Relaxed structures from a DFT study of the Ga vacancy at the As core of the Frank partial of vacancy type in GaAs (F-43m)

They can include metastable forms and reference structures, such as a clean host or a free molecule. Learned potentials proposed many of the starting structures, and made any amorphous part.

The defect in the dipole's cell (As308Ga307, charge -2, net moment 1 μB), relaxed in r2SCAN:
615
Lattice="21.3215 -21.2769 -1.8854 20.0624 21.2769 1.9412 0 0 16.0337" pbc="T T T"
As 23.986 -11.886 0.047
Ga 26.314 -11.061 0.023
As 26.303 -8.596 0.032
Ga 28.549 -7.62 0.008
As 33.073 -7.447 0.032
Ga 7.861 -6.637 0.041
As 28.514 -5.209 0.023
Ga 24.011 -4.549 0.041
As 7.905 -4.177 0.03
Ga 30.555 -3.88 0.035
As 35.278 -3.728 0.05
Ga 10.269 -3.598 -0.044
Ga 3.347 -2.965 0.027
As 24.099 -2.113 0.039
Ga 29.539 -1.699 0.038
Ga 26.361 -1.227 0.022
As 3.487 -0.487 0.038
As 37.706 -0.351 0.047
As 19.104 -18.341 0.09
Ga 21.497 -17.585 0.09
As 21.597 -15.121 0.07
Ga 23.968 -14.355 0.054
Ga 16.952 -14.099 0.076
As 17.006 -11.633 0.069
Ga 19.355 -10.949 0.063
Ga 12.431 -10.399 0.077
As 19.383 -8.498 0.061
As 12.446 -7.947 0.088
Ga 21.708 -7.758 0.052
Ga 14.814 -7.383 0.059
Ga 35.273 -6.257 0.051
As 21.709 -5.311 0.052
As 14.842 -4.954 0.062
Ga 17.187 -4.321 0.066
Ga 37.636 -2.848 0.054
As 17.237 -1.904 0.087
Ga 19.55 -1.169 0.067
Ga 12.655 -0.575 0.088
As 12.545 1.773 0.801
Ga 9.587 7.473 1.731
Ga 7.456 3.506 1.913
As 7.432 6.114 1.914
As 14.083 7.667 1.917
As 9.575 9.983 1.852
Ga 11.686 11.334 1.906
Ga 27.52 -14.334 1.998
As 27.504 -11.818 2.027
Ga 29.721 -10.653 1.986
As 29.777 -8.176 2.024
Ga 25.163 -7.778 2.038
Ga 31.895 -6.784 2.038
As 25.154 -5.323 2.042
Ga 27.412 -4.389 2.027
As 31.889 -4.268 2.04
As 4.491 -3.853 2.031
Ga 6.877 -3.184 2.042
Ga 34.052 -2.931 2.047
As 27.723 -1.956 2.031
Ga 22.989 -1.251 2.048
As 7.136 -0.699 2.035
As 34.064 -0.3 2.04
Ga 4.804 0.305 2.021
Ga 38.949 0.456 2.05
Ga 31.872 0.995 2.03
As 22.983 1.177 2.046
Ga 25.29 1.951 2.033
As 4.99 2.798 2.001
As 32.154 3.479 2.021
Ga 34.54 4.035 2.023
As 25.295 4.359 2.023
As 18.511 4.53 2.039
Ga 27.64 4.926 2.02
Ga 20.801 5.301 2.025
As 34.655 6.521 2.012
As 27.724 7.359 2.005
As 20.843 7.74 1.996
Ga 30.103 7.865 2.007
Ga 23.154 8.476 1.998
Ga 16.317 8.579 1.971
As 30.125 10.321 1.998
As 23.185 10.918 1.982
As 16.308 11.028 1.952
Ga 25.524 11.601 1.988
Ga 18.607 11.863 1.966
As 25.559 14.045 1.976
As 18.634 14.321 1.955
Ga 20.971 15.1 1.965
As 21.038 17.559 1.956
As 22.683 -18.411 2.098
Ga 17.939 -17.488 2.093
As 25.151 -15.162 2.057
As 18.07 -15.009 2.079
Ga 20.438 -14.281 2.075
As 20.49 -11.816 2.066
As 13.55 -11.333 2.07
Ga 22.832 -11.055 2.053
Ga 15.904 -10.712 2.073
As 22.85 -8.593 2.052
As 15.924 -8.262 2.074
As 8.958 -7.568 2.052
Ga 18.272 -7.619 2.067
Ga 11.306 -6.954 2.061
As 18.293 -5.182 2.07
As 11.318 -4.475 2.06
Ga 20.608 -4.454 2.059
Ga 13.725 -4.097 2.066
As 20.682 -2.017 2.061
As 13.69 -1.705 2.061
Ga 16.065 -1.06 2.072
As 16.237 1.331 2.07
Ga 18.503 2.101 2.057
Ga 13.84 5.266 2.151
As 11.397 4.879 2.488
As 12.716 1.554 3.325
As 10.872 6.946 3.73
Ga 12.92 8.308 3.913
As 12.899 10.738 3.926
As 15.15 14.259 3.945
As 17.499 17.601 3.948
As 19.963 20.875 3.946
Ga 26.305 -11.063 4.034
As 26.297 -8.596 4.042
As 12.449 -7.933 4.042
Ga 28.529 -7.595 4.021
As 33.073 -7.458 4.046
As 28.503 -5.192 4.035
Ga 24.016 -4.552 4.049
Ga 30.553 -3.877 4.04
As 35.277 -3.731 4.05
Ga 3.348 -2.963 4.027
Ga 29.536 -1.698 4.019
Ga 26.362 -1.233 4.046
As 3.487 -0.483 4
Ga 1.157 0.394 3.995
As 30.531 0.5 4.039
Ga 35.357 0.52 4.036
As 26.393 1.149 4.047
Ga 21.847 2.018 4.049
Ga 15.017 2.135 3.999
As 8.582 2.61 4.027
As 35.616 3.052 4.031
Ga 3.767 3.634 3.975
As 28.732 4.117 4.044
As 21.903 4.452 4.035
Ga 31.119 4.481 4.038
Ga 24.21 5.19 4.042
Ga 17.401 5.346 4.045
As 31.212 6.938 4.017
Ga 33.577 7.484 4.019
As 24.271 7.619 4.002
As 17.437 7.781 3.99
Ga 26.61 8.274 3.988
Ga 19.728 8.581 4.001
As 26.642 10.707 3.986
As 19.746 11.031 3.976
Ga 29.016 11.252 3.999
Ga 15.133 11.781 3.953
Ga 22.069 11.791 3.984
As 22.114 14.245 3.972
Ga 24.465 14.959 3.982
Ga 17.465 15.132 3.956
Ga 19.868 18.399 3.956
As 19.107 -18.341 4.1
Ga 21.501 -17.586 4.102
As 21.598 -15.122 4.081
Ga 23.966 -14.356 4.065
Ga 16.951 -14.104 4.082
As 23.981 -11.887 4.059
As 17.007 -11.638 4.074
Ga 19.357 -10.951 4.071
Ga 12.439 -10.386 4.058
As 19.385 -8.499 4.069
Ga 21.711 -7.76 4.059
Ga 14.813 -7.36 4.084
Ga 7.86 -6.637 4.06
Ga 35.272 -6.261 4.058
As 21.713 -5.313 4.061
As 14.833 -4.924 4.092
Ga 17.183 -4.314 4.074
As 7.902 -4.172 4.064
Ga 37.634 -2.848 4.062
As 24.099 -2.116 4.054
As 17.233 -1.895 4.06
Ga 19.547 -1.162 4.054
Ga 12.697 -0.733 4.107
As 37.705 -0.351 4.052
Ga 8.239 0.125 4.133
As 19.547 1.268 4.087
As 15.138 4.526 4.065
Ga 10.27 -3.631 4.169
Ga 11.063 3.22 4.222
As 10.349 -1.213 4.803
Ga 28.608 1.826 4.8
Ga 9.578 7.347 5.804
As 9.598 9.893 5.845
As 7.372 6.137 5.901
As 14.001 7.522 5.945
Ga 11.687 11.316 5.928
As 27.503 -11.817 6.039
Ga 29.724 -10.661 5.966
As 29.777 -8.182 6.011
Ga 31.891 -6.776 6.041
Ga 27.413 -4.386 6.045
As 31.886 -4.259 6.047
As 4.469 -3.852 6.039
As 27.742 -1.954 6.045
As 34.123 -0.33 6.048
Ga 4.665 0.335 6.024
Ga 31.93 0.875 6.039
As 22.936 1.167 6.05
Ga 25.214 1.912 6.039
As 4.957 2.815 5.992
As 32.15 3.415 6.03
Ga 7.395 3.581 5.991
Ga 34.524 4.026 6.033
As 25.334 4.341 6.029
Ga 27.664 5.061 6.025
Ga 20.796 5.29 6.043
As 34.653 6.514 6.025
As 27.712 7.457 6.012
As 20.858 7.733 6
Ga 30.107 7.885 6.014
Ga 16.25 8.51 5.988
Ga 23.167 8.479 6.005
As 30.134 10.337 6.006
As 23.189 10.92 5.99
As 16.283 10.979 5.963
Ga 25.532 11.584 5.996
Ga 18.588 11.84 5.976
As 25.563 14.035 5.989
As 18.624 14.305 5.964
Ga 20.965 15.093 5.972
As 21.037 17.555 5.962
As 22.694 -18.408 6.112
Ga 17.935 -17.487 6.099
As 25.153 -15.157 6.076
As 18.069 -15.007 6.088
Ga 20.437 -14.279 6.084
Ga 27.521 -14.331 6.05
As 20.489 -11.814 6.076
As 13.54 -11.312 6.076
Ga 22.831 -11.053 6.065
Ga 15.902 -10.723 6.078
As 22.85 -8.591 6.063
As 15.925 -8.278 6.076
Ga 25.164 -7.777 6.051
As 8.976 -7.576 6.061
Ga 18.271 -7.622 6.073
Ga 11.36 -7.084 6.074
As 25.156 -5.322 6.053
As 18.287 -5.186 6.075
As 11.409 -4.658 6.078
Ga 20.602 -4.459 6.065
Ga 13.739 -3.985 6.094
Ga 6.837 -3.163 6.06
Ga 34.067 -2.946 6.054
As 20.652 -2.023 6.066
As 13.84 -1.538 6.125
Ga 22.964 -1.261 6.055
Ga 16.192 -1.017 6.083
As 6.923 -0.639 6.076
Ga 38.956 0.454 6.058
As 16.034 1.385 6.118
Ga 18.369 2.115 6.076
As 18.496 4.54 6.068
Ga 13.898 5.062 6.08
As 12.111 3.41 6.407
As 10.378 -1.178 7.333
Ga 28.608 1.829 7.273
As 10.715 6.872 7.86
Ga 12.842 8.202 7.941
As 12.877 10.669 7.937
Ga 28.546 -7.617 8.033
As 33.07 -7.449 8.049
As 28.512 -5.207 8.043
As 7.916 -4.169 8.045
Ga 10.279 -3.605 7.979
Ga 3.353 -2.957 8.044
Ga 26.36 -1.227 8.038
Ga 8.324 0.216 7.959
Ga 1.159 0.397 8.031
As 30.529 0.502 8.038
As 26.394 1.154 8.033
As 8.582 2.817 8.041
As 35.615 3.05 8.037
Ga 3.782 3.641 8.001
As 28.731 4.124 8.013
As 21.912 4.45 8.044
Ga 31.12 4.482 8.018
Ga 24.216 5.189 8.018
As 31.213 6.94 8.017
Ga 33.574 7.499 8.023
As 24.272 7.619 8.013
As 17.454 7.782 7.988
Ga 26.61 8.272 8.033
Ga 19.743 8.583 7.995
As 26.641 10.704 8.012
As 19.751 11.031 7.982
Ga 29.013 11.248 8.01
Ga 15.111 11.756 7.958
Ga 22.073 11.791 7.99
As 15.141 14.246 7.952
As 22.111 14.246 7.979
Ga 24.461 14.958 7.985
Ga 17.46 15.127 7.963
As 17.5 17.6 7.955
Ga 19.874 18.402 7.964
As 19.986 20.879 7.955
As 19.102 -18.341 8.104
Ga 21.494 -17.582 8.107
As 21.597 -15.119 8.09
Ga 23.966 -14.35 8.084
Ga 16.953 -14.099 8.092
As 23.984 -11.884 8.069
As 17.008 -11.633 8.085
Ga 26.311 -11.061 8.055
Ga 19.357 -10.949 8.08
Ga 12.433 -10.398 8.093
As 26.302 -8.597 8.054
As 19.384 -8.497 8.077
As 12.448 -7.944 8.104
Ga 21.71 -7.758 8.068
Ga 14.814 -7.375 8.074
Ga 7.868 -6.636 8.058
Ga 35.272 -6.26 8.068
As 21.71 -5.311 8.068
As 14.84 -4.941 8.075
Ga 24.012 -4.55 8.057
Ga 17.187 -4.316 8.082
Ga 30.553 -3.877 8.052
As 35.276 -3.731 8.066
Ga 37.634 -2.849 8.07
As 24.097 -2.114 8.055
As 17.233 -1.897 8.104
Ga 29.536 -1.697 8.054
Ga 19.548 -1.167 8.084
Ga 12.695 -0.563 8.107
As 3.493 -0.474 8.054
As 37.703 -0.352 8.063
Ga 35.356 0.518 8.06
As 19.555 1.263 8.051
Ga 21.853 2.016 8.055
As 15.113 4.532 8.127
Ga 17.386 5.351 8.086
Ga 14.942 2.131 8.233
Ga 10.74 4.362 8.171
As 12.59 1.764 8.905
Ga 9.496 7.564 9.829
As 14.099 7.663 9.948
As 9.539 10.029 9.9
Ga 11.688 11.334 9.932
Ga 27.41 -4.386 10.045
As 4.504 -3.839 10.046
Ga 6.894 -3.163 10.048
As 27.723 -1.953 10.048
As 7.17 -0.655 10.037
Ga 4.812 0.314 10.035
Ga 31.872 0.996 10.046
Ga 25.289 1.952 10.049
As 4.973 2.812 10.026
As 32.154 3.479 10.038
Ga 34.54 4.035 10.039
As 25.294 4.359 10.042
Ga 27.64 4.926 10.038
As 7.381 6.168 9.963
As 34.656 6.522 10.028
As 27.726 7.359 10.022
As 20.852 7.741 10.01
Ga 30.104 7.864 10.024
Ga 23.162 8.479 10.014
Ga 16.34 8.584 9.985
As 30.128 10.32 10.014
As 23.191 10.922 9.998
As 16.309 11.029 9.969
Ga 25.529 11.605 10.004
Ga 18.612 11.865 9.982
As 25.565 14.051 9.992
As 18.637 14.323 9.971
Ga 20.976 15.104 9.982
As 21.043 17.563 9.973
As 22.674 -18.411 10.113
Ga 17.938 -17.489 10.109
As 25.147 -15.161 10.091
As 18.07 -15.009 10.097
Ga 20.437 -14.281 10.095
Ga 27.514 -14.329 10.091
As 20.489 -11.816 10.084
As 27.497 -11.814 10.066
As 13.551 -11.333 10.086
Ga 22.831 -11.054 10.076
Ga 15.904 -10.711 10.088
Ga 29.71 -10.641 10.056
As 22.849 -8.593 10.071
As 15.924 -8.26 10.088
As 29.772 -8.167 10.053
Ga 25.162 -7.777 10.059
As 8.962 -7.571 10.067
Ga 18.273 -7.618 10.082
Ga 11.309 -6.955 10.078
Ga 31.894 -6.78 10.058
As 25.153 -5.322 10.059
As 18.292 -5.18 10.086
As 11.322 -4.474 10.084
Ga 20.607 -4.453 10.075
As 31.888 -4.265 10.056
Ga 13.728 -4.09 10.084
Ga 34.052 -2.93 10.063
As 20.68 -2.015 10.078
As 13.69 -1.694 10.097
Ga 22.988 -1.251 10.064
Ga 16.069 -1.061 10.102
As 34.063 -0.3 10.056
Ga 38.946 0.456 10.064
As 22.982 1.177 10.061
As 16.244 1.329 10.113
Ga 18.511 2.098 10.08
Ga 7.398 3.583 10.057
As 18.524 4.528 10.076
Ga 20.812 5.302 10.05
Ga 13.984 5.266 10.152
As 11.569 4.742 10.565
As 12.732 1.528 11.478
As 10.867 6.883 11.704
Ga 12.917 8.283 11.941
As 12.894 10.722 11.942
Ga 28.525 -7.587 12.047
Ga 3.348 -2.964 12.04
Ga 29.537 -1.697 12.036
As 3.482 -0.485 12.005
Ga 1.154 0.394 12.005
As 35.615 3.052 12.048
Ga 3.751 3.635 12.015
As 31.213 6.938 12.034
Ga 33.578 7.484 12.035
As 24.272 7.62 12.02
As 17.449 7.784 12.006
Ga 26.61 8.274 12.005
Ga 19.738 8.584 12.013
As 26.643 10.707 12.003
As 19.752 11.035 11.992
Ga 29.018 11.25 12.014
Ga 15.13 11.775 11.971
Ga 22.075 11.796 11.999
As 15.148 14.255 11.96
As 22.121 14.252 11.988
Ga 24.474 14.968 11.998
Ga 17.464 15.131 11.972
As 17.498 17.601 11.963
Ga 19.867 18.399 11.971
As 19.959 20.876 11.959
As 19.105 -18.342 12.117
Ga 21.498 -17.588 12.123
As 21.595 -15.123 12.102
Ga 23.964 -14.359 12.097
Ga 16.95 -14.104 12.098
As 23.978 -11.888 12.082
As 17.006 -11.638 12.09
Ga 26.301 -11.059 12.068
Ga 19.355 -10.951 12.088
Ga 12.438 -10.388 12.074
As 26.294 -8.593 12.065
As 19.384 -8.499 12.085
As 12.449 -7.935 12.059
Ga 21.71 -7.759 12.076
As 33.076 -7.459 12.058
Ga 14.813 -7.362 12.098
Ga 7.858 -6.644 12.071
Ga 35.273 -6.26 12.074
As 21.712 -5.312 12.077
As 28.5 -5.186 12.055
As 14.834 -4.927 12.108
Ga 24.014 -4.55 12.066
Ga 17.184 -4.317 12.093
As 7.898 -4.18 12.071
Ga 30.553 -3.877 12.058
As 35.278 -3.73 12.065
Ga 37.634 -2.847 12.078
As 24.099 -2.115 12.07
As 17.234 -1.898 12.087
Ga 19.548 -1.163 12.074
Ga 26.363 -1.231 12.063
As 37.705 -0.35 12.068
As 30.531 0.501 12.056
Ga 35.357 0.52 12.052
As 26.393 1.15 12.063
As 19.553 1.267 12.11
Ga 21.852 2.017 12.067
Ga 15.034 2.13 12.055
As 8.583 2.609 12.073
As 28.732 4.118 12.061
As 15.128 4.524 12.137
As 21.904 4.452 12.062
Ga 31.12 4.481 12.055
Ga 24.211 5.19 12.063
Ga 17.396 5.348 12.078
Ga 10.263 -3.639 12.194
Ga 12.688 -0.769 12.171
Ga 8.243 0.122 12.165
Ga 11.082 3.174 12.401
As 10.335 -1.232 12.842
Ga 28.609 1.827 12.817
As 7.411 6.082 13.943
Ga 9.653 7.263 13.9
As 9.623 9.851 13.866
Ga 11.683 11.313 13.946
Ga 29.742 -10.676 13.978
As 29.782 -8.191 14.023
Ga 4.649 0.319 14.034
As 4.944 2.795 14.005
As 32.151 3.415 14.047
As 25.337 4.341 14.048
Ga 27.666 5.061 14.043
As 34.652 6.513 14.042
As 27.711 7.457 14.029
As 14.04 7.571 13.966
As 20.854 7.733 14.02
Ga 30.107 7.885 14.032
Ga 16.271 8.538 13.999
Ga 23.163 8.477 14.022
As 30.134 10.336 14.023
As 23.187 10.918 14.007
As 16.295 11 13.98
Ga 25.53 11.581 14.012
Ga 18.596 11.851 13.991
As 25.56 14.031 14.005
As 18.629 14.313 13.98
Ga 20.968 15.096 13.987
As 21.038 17.557 13.976
As 22.692 -18.411 14.13
Ga 17.935 -17.488 14.118
As 25.169 -15.168 14.092
As 18.066 -15.008 14.106
Ga 27.552 -14.351 14.066
Ga 20.433 -14.28 14.102
As 20.486 -11.815 14.093
As 27.516 -11.828 14.054
As 13.539 -11.313 14.093
Ga 22.827 -11.052 14.084
Ga 15.901 -10.725 14.094
As 22.848 -8.59 14.081
As 15.925 -8.28 14.092
Ga 25.16 -7.772 14.069
As 8.971 -7.578 14.077
Ga 18.27 -7.624 14.09
Ga 11.356 -7.09 14.091
Ga 31.893 -6.781 14.056
As 25.154 -5.318 14.071
As 18.288 -5.19 14.093
As 11.404 -4.668 14.099
Ga 20.602 -4.46 14.082
Ga 27.411 -4.381 14.064
As 31.888 -4.262 14.063
Ga 13.737 -4.006 14.117
As 4.453 -3.87 14.054
Ga 6.818 -3.195 14.065
Ga 34.068 -2.947 14.071
As 20.655 -2.025 14.084
As 27.742 -1.951 14.063
Ga 22.966 -1.261 14.072
Ga 16.182 -1.022 14.108
As 6.884 -0.696 14.06
As 34.124 -0.331 14.065
Ga 38.957 0.454 14.074
Ga 31.932 0.875 14.056
As 22.939 1.166 14.068
Ga 25.217 1.912 14.057
Ga 18.377 2.117 14.1
Ga 7.404 3.491 14.1
Ga 34.525 4.025 14.051
As 18.481 4.543 14.102
Ga 13.8 5.122 14.103
Ga 20.784 5.291 14.065
As 13.836 -1.568 14.169
As 16.05 1.38 14.156
As 11.671 4.026 14.602
Ga 28.609 1.829 15.29
As 10.321 -1.18 15.368
As 10.927 6.704 15.858
Ga 12.821 8.258 15.939
As 12.899 10.71 15.949
Ga 8.179 0.217 15.966
Ga 1.16 0.394 16.049
As 8.682 2.64 16.015
Ga 3.785 3.625 16.02
As 28.732 4.124 16.03
Ga 31.121 4.483 16.035
Ga 24.215 5.189 16.034
As 31.212 6.94 16.035
Ga 33.573 7.499 16.04
As 24.268 7.618 16.031
As 17.441 7.781 16.008
Ga 19.73 8.576 16.014
As 26.638 10.702 16.029
As 19.745 11.026 15.999
Ga 29.009 11.248 16.026
Ga 15.122 11.779 15.975
Ga 22.066 11.784 16.008
As 22.103 14.237 15.996
As 15.149 14.262 15.968
Ga 24.45 14.945 16.003
Ga 17.465 15.136 15.98
As 17.503 17.607 15.971
Ga 19.876 18.404 15.98
As 19.988 20.88 15.97
As 30.53 0.501 16.055
Ga 35.358 0.518 16.077
As 26.395 1.154 16.052
As 19.561 1.261 16.071
Ga 21.856 2.015 16.074
As 35.615 3.049 16.055
As 21.911 4.449 16.059
As 15.029 4.548 16.15
Ga 17.316 5.346 16.103
Ga 26.607 8.271 16.05
Ga 14.915 2.141 16.239
